DFT results

compound; system; method; remark; TS Rh···F distance (bond cleavage) [angstrom]; abs(ν_imag) at the TS, rigid slab [cm-1]; net QTAIM charge on the adsorbate in the transition state [e]; ZPE difference between transition state and initial state [eV]
RhF6* → RhF5* + F* on Rh(111) precovered with 11.9 Al/nm²; surface cell area 1.01 nm²; rev-vdW-DF2; "the search may have missed a lower arrangement of the layer; further bonds break past the saddle"; 2.30; 36; -2.73; -0.01
surface reaction RhF6* → RhF5* + F* over MnP-structured RhSi(011), Si-terminated, axes b < a < c, with a preadsorbed Cl density of 7.6 per nm²; surface cell area 1.58 nm²; rev-vdW-DF2; the layer rearranges into a higher form than its reference, and a lower one may exist; 2.65; 50; -2.14; -0.02